Calculated properties

formula; space group; functional; result
BaPr₂NiO₅; Immm; r2SCAN+U; "electron density of states mass 1.1 m_e; effective density of conduction states at 300 K 2.8e+19 per cm³; distance to the next conduction band of its spin 0.87 eV; hole mass 2.0 m_e; hole density of states mass 5.5 m_e; effective density of valence states at 300 K 3.2e+20 per cm³"
LiV₃O₆; P1; r2SCAN+U; "electron density of states mass 11 m_e; effective density of conduction states at 300 K 8.9e+20 per cm³; distance to the next conduction band of its spin 0.01 eV; hole mass 8.3 m_e; hole density of states mass 9.2 m_e; effective density of valence states at 300 K 7e+20 per cm³"
CeErTe₃; Cmcm; r2SCAN+rVV10; "electron density of states mass 0.62 m_e; effective density of conduction states at 300 K 1.2e+19 per cm³; distance to the next conduction band of its spin 0.37 eV; hole mass 0.49 m_e; hole density of states mass 0.52 m_e; effective density of valence states at 300 K 9.4e+18 per cm³"
Ge₂SiSe₄; P2₁/c; r2SCAN+rVV10; "electron density of states mass 1.3 m_e; effective density of conduction states at 300 K 3.6e+19 per cm³; distance to the next conduction band 0.01 eV; hole mass 0.76 m_e; hole density of states mass 0.77 m_e; effective density of valence states at 300 K 1.7e+19 per cm³"
TlPbScCl₆; P3̄1c; r2SCAN+rVV10; "electron density of states mass 15 m_e; effective density of conduction states at 300 K 1.4e+21 per cm³; distance to the next conduction band 0.00 eV; hole mass 1.5 m_e; hole density of states mass 1.6 m_e; effective density of valence states at 300 K 5e+19 per cm³"
Na₃VSi₄O₁₁·H₂O; P1̄; r2SCAN+U; "electron density of states mass 13 m_e; effective density of conduction states at 300 K 1.2e+21 per cm³; distance to the next conduction band of its spin 0.12 eV; distance to the conduction bottom of the other spin 1.23 eV; hole density of states mass 15 m_e; effective density of valence states at 300 K 1.4e+21 per cm³"
C₂₃H₃₂O₆; P1; r2SCAN+rVV10; "electron density of states mass 7.9 m_e; effective density of conduction states at 300 K 5.6e+20 per cm³; distance to the next conduction band 0.24 eV; hole mass 18 m_e; hole density of states mass 15 m_e; effective density of valence states at 300 K 1.4e+21 per cm³"
Na₂CuMnO₄; P2/m; r2SCAN+U; "electron density of states mass 6.9 m_e; effective density of conduction states at 300 K 4.6e+20 per cm³; distance to the next conduction band of its spin 0.00 eV; hole mass 3.7 m_e; hole density of states mass 5.6 m_e; effective density of valence states at 300 K 3.3e+20 per cm³"
EuAg2SnS4; I222; DFT (r2SCAN); "electron density of states mass 0.31 m_e; effective density of conduction states at 300 K 4.4e+18 per cm³; distance to the next conduction band of its spin 0.55 eV; hole density of states mass 40 m_e; effective density of valence states at 300 K 6.3e+21 per cm³; distance to the next valence band of its spin 0.00 eV"
MgCoSiO4; Pnma; r2SCAN+U; "electron density of states mass 14 m_e; effective density of conduction states at 300 K 1.3e+21 per cm³; distance to the next conduction band of its spin 0.00 eV; hole mass 4.9 m_e; hole density of states mass 4.2 m_e; effective density of valence states at 300 K 2.2e+20 per cm³"
CsPaCl14; P1; r2SCAN+rVV10; "electron density of states mass 19 m_e; effective density of conduction states at 300 K 2e+21 per cm³; distance to the next conduction band 0.25 eV; hole mass 9.2 m_e; hole density of states mass 7.1 m_e; effective density of valence states at 300 K 4.8e+20 per cm³"
juangodoyite Na2Cu(CO3)2; P21/c; DFT (r2SCAN); "electron density of states mass 12 m_e; effective density of conduction states at 300 K 9.9e+20 per cm³; distance to the next conduction band of its spin 0.00 eV; distance to the conduction bottom of the other spin 3.02 eV; hole mass 3.4 m_e; hole density of states mass 2.1 m_e"
Fr₃IrH₆; Fm3̄m; DFT (r2SCAN); "electron density of states mass 1.2 m_e; effective density of conduction states at 300 K 3.4e+19 per cm³; distance to the next conduction band 0.00 eV; hole mass 17 m_e; hole density of states mass 23 m_e; effective density of valence states at 300 K 2.8e+21 per cm³"
La₂SeSF₂; P4mm; DFT (r2SCAN); "electron density of states mass 0.54 m_e; effective density of conduction states at 300 K 9.9e+18 per cm³; distance to the next conduction band 0.99 eV; hole mass 1.3 m_e; hole density of states mass 3.5 m_e; effective density of valence states at 300 K 1.7e+20 per cm³"
BiNiV2O8; P-3m1; r2SCAN+U; "electron density of states mass 4.1 m_e; effective density of conduction states at 300 K 2.1e+20 per cm³; distance to the next conduction band of its spin 2.57 eV; distance to the conduction bottom of the other spin 2.68 eV; hole mass 4.4 m_e; hole density of states mass 5.1 m_e"
TlMgUCl6; P-31c; r2SCAN+U; "electron density of states mass 5.8 m_e; effective density of conduction states at 300 K 3.5e+20 per cm³; distance to the next conduction band of its spin 0.00 eV; distance to the conduction bottom of the other spin 0.28 eV; hole density of states mass 34 m_e; effective density of valence states at 300 K 5e+21 per cm³"
Mo₂(PO₄)₃; P1̄; r2SCAN+U; "electron density of states mass 15 m_e; effective density of conduction states at 300 K 1.5e+21 per cm³; distance to the next conduction band of its spin 0.01 eV; hole mass 48 m_e; hole density of states mass 23 m_e; effective density of valence states at 300 K 2.8e+21 per cm³"
Ca2Co3O8; P63mc; r2SCAN+U; "electron density of states mass 5.6 m_e; effective density of conduction states at 300 K 3.3e+20 per cm³; distance to the next conduction band of its spin 0.00 eV; distance to the conduction bottom of the other spin 0.33 eV; hole mass 4.7 m_e; hole density of states mass 7.4 m_e"
NaCrP₂O₇ (sodium chromium diphosphate); P2₁/c; r2SCAN+U; "electron density of states mass 8.5 m_e; effective density of conduction states at 300 K 6.2e+20 per cm³; distance to the next conduction band of its spin 0.00 eV; hole mass 9.8 m_e; hole density of states mass 10 m_e; effective density of valence states at 300 K 8.4e+20 per cm³"
LaGdO2Cl2; P4mm; DFT (r2SCAN); "electron density of states mass 15 m_e; effective density of conduction states at 300 K 1.5e+21 per cm³; distance to the next conduction band of its spin 0.00 eV; hole mass 2.3 m_e; hole density of states mass 8.3 m_e; effective density of valence states at 300 K 6e+20 per cm³"
beta-K2SO4-type rubidium tetrachlorocobaltate(II); -; r2SCAN+U+rVV10; "electron density of states mass 5.1 m_e; effective density of conduction states at 300 K 2.9e+20 per cm³; distance to the next conduction band of its spin 0.00 eV; distance to the conduction bottom of the other spin 0.07 eV; hole mass 9.5 m_e; hole density of states mass 4.4 m_e"
KCaPrBr₆; P3̄1c; r2SCAN+rVV10; "electron density of states mass 8.2 m_e; effective density of conduction states at 300 K 5.9e+20 per cm³; distance to the next conduction band 0.00 eV; hole mass 2.8 m_e; hole density of states mass 5.8 m_e; effective density of valence states at 300 K 3.5e+20 per cm³"
Rb₂BeGeSe₄; Fddd; r2SCAN+rVV10; "electron density of states mass 5.3 m_e; effective density of conduction states at 300 K 3.1e+20 per cm³; distance to the next conduction band 0.00 eV; hole mass 1.5 m_e; hole density of states mass 2.1 m_e; effective density of valence states at 300 K 7.7e+19 per cm³"
CuP₄S₃Br; Cmce; r2SCAN+rVV10; "electron density of states mass 1.5 m_e; effective density of conduction states at 300 K 4.7e+19 per cm³; distance to the next conduction band 0.30 eV; hole mass 3.3 m_e; hole density of states mass 3.5 m_e; effective density of valence states at 300 K 1.7e+20 per cm³"
FrZnNiF₆; Imma; r2SCAN+U; "electron density of states mass 10 m_e; effective density of conduction states at 300 K 8.1e+20 per cm³; distance to the next conduction band of its spin 0.00 eV; hole mass 5.4 m_e; hole density of states mass 6.4 m_e; effective density of valence states at 300 K 4e+20 per cm³"
C21H14F2OS; P21; r2SCAN+rVV10; "electron density of states mass 3.0 m_e; effective density of conduction states at 300 K 1.3e+20 per cm³; distance to the next conduction band 0.06 eV; hole mass 5.0 m_e; hole density of states mass 5.2 m_e; effective density of valence states at 300 K 2.9e+20 per cm³"
Ca2CoNpO6; P21/c; r2SCAN+U; "electron density of states mass 6.1 m_e; effective density of conduction states at 300 K 3.8e+20 per cm³; distance to the next conduction band of its spin 0.00 eV; distance to the conduction bottom of the other spin 0.10 eV; hole mass 23 m_e; hole density of states mass 18 m_e"
C₂H₇NO₂S; P2₁/c; r2SCAN+rVV10; "electron density of states mass 0.90 m_e; effective density of conduction states at 300 K 2.1e+19 per cm³; distance to the next conduction band 0.77 eV; hole mass 4.3 m_e; hole density of states mass 6.4 m_e; effective density of valence states at 300 K 4.1e+20 per cm³"
Ca₂V₂O₇(O₂); C2/c; DFT (r2SCAN); "electron density of states mass 22 m_e; effective density of conduction states at 300 K 2.5e+21 per cm³; distance to the next conduction band of its spin 0.15 eV; hole mass 5.6 m_e; hole density of states mass 9.4 m_e; effective density of valence states at 300 K 7.3e+20 per cm³"
CaMn2(P2O7)2; P1; r2SCAN+U; "electron density of states mass 1.7 m_e; effective density of conduction states at 300 K 5.6e+19 per cm³; distance to the next conduction band of its spin 2.68 eV; distance to the conduction bottom of the other spin 0.14 eV; hole mass 5.9 m_e; hole density of states mass 5.0 m_e"
LiAlCr₄S₈; F4̄3m; DFT (r2SCAN); "electron density of states mass 1.3 m_e; effective density of conduction states at 300 K 3.6e+19 per cm³; distance to the next conduction band of its spin 0.07 eV; hole mass 5.4 m_e; hole density of states mass 8.1 m_e; effective density of valence states at 300 K 5.8e+20 per cm³"
Ra₄AcIr₃O₁₂; C2/m; DFT (r2SCAN); "electron density of states mass 5.6 m_e; effective density of conduction states at 300 K 3.4e+20 per cm³; distance to the next conduction band of its spin 0.63 eV; hole mass 3.5 m_e; hole density of states mass 6.1 m_e; effective density of valence states at 300 K 3.8e+20 per cm³"